Q: What does transition-state theory on r2SCAN+rVV10 give for one H2 molecule in Ta3N5 (amorphous) (remark: not checked against measurements; a learned potential made the glass; for the intact gas, which may also react with the glass; may be too low, as a cell with no path isn't counted; uncertain by an order of magnitude or more; a real film may be far more permeable)?
A: The 2-cell median of log₁₀ permeability at 25 °C in the dilute limit, with permeability in mol·m/(m²·s·Pa) is -45.6, the 2-cell median of log₁₀ permeability at 200 °C in the dilute limit, with permeability in mol·m/(m²·s·Pa) is -33.8 and the 2-cell median of log₁₀ permeability at 400 °C in the dilute limit, with permeability in mol·m/(m²·s·Pa) is -27.8.

Task: estimate the transition-state theory on r2SCAN on r2SCAN+rVV10 geometries result for one H2O molecule in amorphous Na2Si2O5 (remark: not checked against measurements; a learned potential made the glass; for the intact gas, which may also react with the glass; uncertain by an order of magnitude or more; a real film may be far more permeable; in some cells one of the path's saddles is unconfirmed, so the barrier may be too low, or a lower path may be missing).
Answer: 5-cell median of log₁₀ permeability at 200 °C in the dilute limit, with permeability in mol·m/(m²·s·Pa) -20.3 and 5-cell median of log₁₀ permeability at 400 °C in the dilute limit, with permeability in mol·m/(m²·s·Pa) -19.0